Simulation summary

Crystal	Space group	Case	Method	Calculated band gap [eV]	lab value
4H-Ag	P63/mmc	(10-10) surface, 4.9 Å film	DFT (PBEsol)	0.0	bulk Ag (Fm-3m): band gap = 0 eV (a metal, no gap)
HfO2	-	(001) film, about 10 Å thick, with Se for the outermost O	HSE06@PBE	3.3	-
Cd2ZnS2Se	P3m1	-	HSE06@PBE	1.9	-
B3P2N	Cmcm	-	DFT-LDA	0.0	-